## La$_4$CoBi$_2$ (I4/mmm, No. 139)
SevenNet-l3i5 (machine-learned potential) results
G$_H$: 9.34 GPa
Young's modulus (Voigt–Reuss–Hill average): 26.40 GPa
C$_{11}$: 66.78 GPa
C$_{12}$: 37.76 GPa
C$_{13}$: 40.72 GPa
C$_{33}$: 88.26 GPa

## wurtzite InBi(11-20) surface, 9.5 Å film
HSE06 results
ionisation energy: 4.62 eV

## Y$_2$FeC$_2$(0 0 1) surface (C2/m, No. 12), 11.3 Å film
HSE06 results
magnetic moment per atom: 0.35 Bohr magnetons per atom

## Zr$_2$Se$_3$Te (C2/m, No. 12)
vdW-DF-C09 results
remark: doubtful: it includes the strain energy of another functional's geometry
enthalpy of formation: -1.29 eV/atom

## InMnF$_3$(1 0 0) surface (C2/m, No. 12), 21.6 Å film
PBEsol results
remark: not the ground state
largest on-site spin moment: 4.286 Bohr magnetons

## HfZr3 (Pmm2), neutral Zr vacancy (site 3 of 3), 32-atom cell, Hf-rich
r²SCAN+SOC results
remark: doubtful: it includes the strain energy of another functional's geometry
energy of formation: 2.51 eV

## TiTa$_4$NbC$_6$ (P3m1, No. 156), neutral carbon vacancy (site 1 of 6), 48-atom cell
r²SCAN+rVV10 results
electronic DOS in a window of about ±0.4 eV centered on the Fermi energy: 0.304 states/eV per atom

## Ba2ZnSn (Fm-3m)
r²SCAN results
a-axis lattice constant: 8.385 Å

## Rh$_2$NiAl$_3$ (P4/mmm, No. 123), neutral nickel vacancy, 24-atom cell, from the pure elements
PBEsol results
energy of formation: 1.20 eV

## Sr$_3$NbTi$_2$O$_9$ (P-3m1, No. 164), sulfur replacing oxygen (next to 2 Ti), 1 in 27
r²SCAN results
ΔE$_{sub}$: 3.91 eV

## SrNiSi$_2$ (R-3m, No. 166), indium replacing silicon, 1 in 16
r²SCAN results
a-axis lattice constant: 3.936 Å
length of lattice vector c: 17.30 Å
average nearest-neighbor distance at the 6-coordinate dopant site: 2.670 Å
relative change in volume per atom: 2.137 %

## NbPd$_8$, (100) slab, about 8 Å thick ({110} on the underlying cubic axes), with Ni for the outermost Pd
HSE06 results
electronic DOS in a window of about ±0.2 eV centered on the Fermi energy: 0.291 states/eV per atom
electron spin polarization in an energy window around E$_F$: 6.39 %
largest on-site spin moment: 1.354 Bohr magnetons